Calculated properties

compound, space group, functional, bulk modulus [GPa]
Sr3ScIn4, P4/mmm, r²SCAN, 38
CaBi2TeO8, Cmmm, r²SCAN, 135
Al2Ti5N3, "R-3m, No. 166", r²SCAN, 182
C13H7Cl2FO2, P21, r2SCAN+rVV10, 12